Calculated properties

When the (101) surface of NaTlO2 in I41/amd (12.8 Å film) is calculated with PBEsol, the conduction band minimum below the vacuum level is 3.82 eV.
When the (11-20) facet of Hg2SeTe3Zn2 in #156 (6.6 Å thin film) is calculated with HSEsol (remark: doubtful: it includes the strain energy of another functional's geometry), the surface energy γ is 0.23 J m⁻².
We ran PBEsol on the (010) facet of InPt2Sn3Sr2 in #8 (4.4 Å thin film) (remark: doubtful) and found that its near-Fermi-level density of states (DOS, window half-width ≈ 0.2 eV) is 0.502 states/eV per atom.
We ran optB88-vdW on neutral antisite As on the Ga sublattice (site 4 of 5) in AlAs4Ga5P2 in #25 (24-atom supercell) and found that its calculated highest occupied to lowest unoccupied eigenvalue gap is 0.000 eV.
When a neutral Ir vacancy (next to 10 Ir and 2 Nb) in NbIr7 in Fm-3m (32-atom cell) is calculated with r²SCAN+SOC, the near-Fermi-level density of states (DOS, window half-width ≈ 0.4 eV) is 0.773 states/eV per atom.
When Fe3Mn2Ni7 in #22 is calculated with MACE-MPA-0 (machine-learned potential), the E_f is -0.03 eV per atom.
We ran PBEsol on CsKZnSn in Ama2 and found that its compression modulus is 14 GPa.
When Fe2Ir4Pt3 in #12 is calculated with PBEsol (remark: not the ground state), the volume per atom is 13.8 Å^3/atom.
We ran r2SCAN on a neutral vacancy on the W sublattice in Ni6PdW in #123 (32-atom supercell) and found that its near-Fermi-level density of states (DOS, window half-width ≈ 0.4 eV) is 1.014 states/eV per atom, its spin polarisation of the electronic states near the Fermi level is -47.97 %, its cell spin magnetic moment is 8.953 Bohr magnetons and its maximum local spin moment is 0.688 Bohr magnetons.
When AgLiMoO4 in #82 is calculated with PBEsol, the E_f is -1.64 eV per atom.
We ran MACE-MPA-0 (machine-learned potential) on a neutral vacancy on the Sc sublattice in thortveitite (O7Sc2Si2) (supercell size: 33 atoms, reference: pure elements) and found that its E_f is 13.39 eV.
When Au3In5Sn in #44 is calculated with PBEsol (remark: without LO-TO splitting), the highest phonon wavenumber at q = 0 (without LO–TO splitting) is 143 cm-1.